| compound | symmetry | system | method | calculated energy band gap [eV] |
|---|---|---|---|---|
| Bi2CaMg2 | P-3m1 | -4.5% strain applied along the [11-20] axis | B3LYP | 1.6 |